Computed values

We ran ωB97X-D3(BJ) on gaseous PbBr⁺ (singlet, cation of: lead monobromide) and found that its distance between Pb and Br is 2.461 angstrom.
We ran RPBE on rescaled r2SCAN geometries on the Ti_Ru-C_i pair in Ru in #194 (supercell, N_sites = 96) (remark: not checked against measurements; only an order of magnitude, with no vibrational entropy) and found that its log10 of the equilibrium association constant K = [XY]/([X][Y]) in dilute solution at 100 °C (pair and free-solute concentrations per host atom) is 6.7 and its log10 of the equilibrium association constant K = [XY]/([X][Y]) in dilute solution at 400 °C (pair and free-solute concentrations per host atom) is 4.1.
When the reaction [C6H6N]* + Hf(NMe2)4 → NMe2* + [C6H6N]Hf(NMe2)3 (Hf(NMe2)4 = tetrakis(dimethylamido)hafnium) at a full inhibitor layer of aniline (bound by aniline + OH* → C6H6N* + H2O; 2.7 per nm²) on Mo native oxide, modeled as a-MoO3 with 4.1 OH/nm² (cell footprint 1.46 nm²) is calculated with optB88-vdW//r2SCAN+rVV10 (remark: not checked against measurements; one patch of a glass that a learned potential made), the overall reaction energy, separated reactants to separated products is 0.40 eV.
When a Sb-for-Al substitution (SbAl) in zinc blende AlP (BTE-RTA at 300 K, neutral defect density of 1e20 cm^-3) is calculated with r2SCAN + T-matrix and Boltzmann transport (remark: this method missed its lab check), the vibrational frequency below which modes carry 50% of the phonon heat flux is 4.4 THz and the mean free path below which phonons carry 50% of the heat is 34 nm.
We ran harmonic transition-state theory on rev-vdW-DF2 on N2H4* + Cl* -> NH2NH* + HCl* on Ir (111) (remark: this method missed its lab check on barriers) and found that its log10 of the site-normalized backward rate constant in s⁻¹ at unit coverages, 300 °C is 10.2.
When Ru on In's site in zinc-blende InSb in F-43m is calculated with HSE06 (remark: this method missed its lab check), the highest stable charge state is 1 e and the lowest value of q among the stable charge states is 0.00 e.
When the reaction MoCp2H2 → MoH(C5H5)2* + H* (MoCp2H2 = bis(cyclopentadienyl)dihydridomolybdenum) at a full inhibitor layer of (dimethylamino)trimethylsilane (bound by SiMe3(NMe2) → SiC5H14N* + ½ H2; 2.0 per nm²) on W(110) (clean surface) (cell footprint 1.48 nm²) is calculated with rev-vdW-DF2//r2SCAN+rVV10 (remark: not checked against measurements; the inhibitors move aside, over an unknown barrier; the top may be a constrained point on the way into the layer), the transition-state level, with the zero of energy at the separated reactants is 0.51 eV and the change in transition-state energy due to the inhibitor (inhibited − uninhibited, most favorable site on each) is 4.98 eV.
We ran optB88-vdW//rev-vdW-DF2 on the elementary step *Al(N(CH3)3) → *Al + *N(CH3)3 over Rh(111) (remark: this method puts whole depositions too far uphill) and found that its energy of reaction with all species adsorbed separately is 0.27 eV.
We ran HSE06 (relaxed in HSE06) on H_i defect in amorphous In-Sn-Zn oxide, cation ratio In:Sn:Zn = 3:1:2 (145-atom supercell, sample 4) (remark: a learned potential made the glass; the activation energy is too high, to judge by measurements) and found that its percolation barrier for migration, referenced to the deepest site, charge +1 is 1.14 eV.
When Ga in #63 (structure optimized with r2SCAN, axes chosen so that b > c > a) is calculated with LAK (remark: the lattice has imaginary phonons at 295 K in one or more functionals), the Sharvin conductance per unit area through the (001) plane is 1.21 ×10¹⁵ S/m², the Sharvin conductance per unit area through the (100) plane is 0.862 ×10¹⁵ S/m², the Sharvin conductance per unit area through the (010) plane is 0.944 ×10¹⁵ S/m², the Sharvin conductance per unit area through the (110) plane is 0.879 ×10¹⁵ S/m², the Sharvin conductance per unit area through the (101) plane is 1.07 ×10¹⁵ S/m² and the Sharvin conductance per unit area through the (011) plane is 1.14 ×10¹⁵ S/m².
When SiGe (F-43m) with P on 0.926% of the Si sites (2.2×10²⁰ cm⁻³) (ordered alloy, periodic array of neutral dopants, at the undoped r2SCAN lattice, no spin-orbit coupling) is calculated with LAK on r2SCAN geometries (remark: the same calculation in HSE06 missed its lab check), the rigid-band electron optical effective mass of the undoped host at equal carrier density is 0.319 mₑ and the bare plasma energy for the same number of electrons in the rigid bands of the undoped host is 0.968 eV.
When AlMgSi in #62 (monocrystalline with (010) top facet, current flow along [100], zero surface specularity) is calculated with r2SCAN + a Boltzmann size-effect model (remark: not checked against measurements; its bulk resistivity comes from a calculation that missed its lab check), the resistivity at 295 K for a film thickness of 5 nm is 88.2 μΩ·cm, the resistivity at 295 K for a film thickness of 10 nm is 63.1 μΩ·cm and the resistivity at 295 K for a film thickness of 20 nm is 49.2 μΩ·cm.